| compound | space group | functional | bulk elastic modulus [GPa] |
|---|---|---|---|
| YCoAl5 | P4/mmm | hybrid DFT (HSE06) | 100 |